Simulation summary

With r²SCAN, we obtain for V5Mn2Zn3 [Pmma] (no spin) a density of 7.34 g/cm³, a cohesive energy of 3.47 eV/atom and a states at Fermi level of 0.538 per eV per atom.

With r²SCAN+U, we obtain for SrFe2O5 [Pm] a density of 4.77 g/cm³, an energy above competing phases of 172 meV/atom and a states at Fermi level of 0.19 per eV per atom.

With r²SCAN, we obtain for Mn2TiO6 [P4_2/mnm] a density of 4.88 g/cm³, an energy above competing phases of 18 meV/atom and a cohesive energy of 5.56 eV/atom.

With r²SCANh, we obtain for Ra3SrV2W2O12 [R-3] a density of 8.47 g/cm³ and an energy above competing phases of 49 meV/atom.

With r²SCAN, we obtain for SrCoMnN2 [P-1] a density of 5.68 g/cm³, a cohesive energy of 4.40 eV/atom and a states at Fermi level of 0.19 per eV per atom.

With r²SCAN, we obtain for ScAlSiO5 [P2_1/c] a density of 3.31 g/cm³, an energy above competing phases of 23 meV/atom and a cohesive energy of 6.69 eV/atom.

With r²SCAN+rVV10, we obtain for Ti3CTe [Cmcm] a density of 6.19 g/cm³, an energy above competing phases of 20 meV/atom, a cohesive energy of 5.79 eV/atom and a states at Fermi level of 0.55 per eV per atom.

Calculations on BiGaO2(CO3) [Cmcm] with r²SCAN+rVV10 yield a density of 6.49 g/cm³, an energy above competing phases of 142 meV/atom and a cohesive energy of 4.99 eV/atom.

Calculations on MnPo2 [P-3m1] with r²SCAN+rVV10 yield a density of 9.01 g/cm³, an energy above competing phases of -10 meV/atom, a cohesive energy of 3.01 eV/atom and a states at Fermi level of 0.43 per eV per atom.

With r²SCAN, we obtain for Zn3GaN3 [P2/m] a density of 6.29 g/cm³, an energy above competing phases of 39 meV/atom and a cohesive energy of 3.26 eV/atom.

With r²SCAN+U+rVV10, we obtain for HoCoFeCl7 [C2/m] a density of 3.63 g/cm³ and an energy above competing phases of 20 meV/atom.

Calculations on Ag3PdGaO4 [P21/m] with r²SCAN yield a density of 7.99 g/cm³, an energy above competing phases of 36 meV/atom, a cohesive energy of 3.78 eV/atom and a states at Fermi level of 0.06 per eV per atom.